Computed values

According to r²SCAN, the (100) tetragonal Al2NiNb surface in I-4m2, no. 119 (5.7 Å film) has a mean nearest-neighbour distance of 2.581 angstrom, an extent of the slab's atomic coordinates along the surface normal of 3.953 angstrom and a closest atom–atom distance of 2.527 angstrom. At the GGA-PBEsol level, a thin (110)-oriented layer of GaCuNiRh (about 8 Å thick, with Ag for the outermost Cu) shows a mean nearest-neighbour distance of 2.479 angstrom, a separation of the outermost nuclei along the surface normal of 7.215 angstrom and a first-neighbor distance from a substitutional site to the film's host atoms of 2.604 angstrom. According to GGA-PBEsol, a thin (001)-oriented layer of AlLa3Mg (about 11 Å thick ({110} on the underlying tetragonal axes), with Sm for the outermost La) has a mean nearest-neighbour distance of 3.201 angstrom, a separation of the outermost nuclei along the surface normal of 8.647 angstrom and a first-neighbor distance from a substitutional site to the film's host atoms of 3.192 angstrom. At the GGA-PBEsol level, the (10-10) surface of SmAgPb in P63mc (8.5 Å film) shows a mean nearest-neighbour distance of 2.994 angstrom, an extent of the slab's atomic coordinates along the surface normal of 7.219 angstrom and a closest atom–atom distance of 2.855 angstrom.